Computed values

Compound & Space group & Theory & Remark & Formation energy [eV per atom] \\
\hline
Ti3Ir2Pt & P4/mmm & PBEsol & - & -0.87 \\
NiV & Pm-3m & r²SCAN+rVV10 & - & -0.05 \\
ZrPt8 & I4/mmm & rev-vdW-DF2 & doubtful: it includes the strain energy of another functional's geometry & -0.52 \\
intermetallic HfAuCd$_2$ & F$\bar{4}$3m, #216 & LDA & - & -0.22 \\
intermetallic YRhZn & Cmcm, #63 & HSE06 & doubtful: it includes the strain energy of another functional's geometry & -0.83 \\
yttrium ruthenium rhodium carbide (YRuRh$_2$C) & P4/mmm, #123 & MS1 & - & -0.34 \\
Ti3MoCo2 & Fmm2 & optB88-vdW & doubtful: it includes the strain energy of another functional's geometry & -0.26 \\
BaPbBO$_3$Br & P3, #143 & SevenNet-0 (machine-learned potential) & - & -2.25 \\